Computed values

compound	symmetry	system	method	remark	result
monoclinic Zn₅S₂SeTe₂	Cm	Cl_S (site 1 of 2), site fraction 1/6	LDA	-	theoretical largest energy gap near the Fermi level 0.953 eV; theoretical occupied-unoccupied gap 0.000 eV
orthorhombic Na₂FeBr₄	Cmmm	-	LDA	doubtful	theoretical largest energy gap near the Fermi level 0.881 eV
orthorhombic LaLuAl₂O₆	Imm2	V_Lu⁰, 40 atoms/cell	GGA-PBEsol	-	theoretical largest energy gap near the Fermi level 4.427 eV; theoretical occupied-unoccupied gap 0.000 eV
tetragonal Rb₃PtH₅	P4/mbm	Au_Pt, site fraction 1/4	r²SCANh	-	theoretical largest energy gap near the Fermi level 2.596 eV; theoretical occupied-unoccupied gap 0.893 eV; total spin moment per cell 1 μ_B; largest atomic spin magnetic moment 0.032 μ_B